{"formula": "NiO2 (nickel oxide)", "case": "2D sheet", "xc": "PW91", "conduction band minimum below the vacuum level [eV]": 6.90}